| compound | symmetry | functional | enthalpy of formation [eV/atom] |
|---|---|---|---|
| GdFeCl | P-3m1, No. 164 | r²SCAN+rVV10 | -1.2 |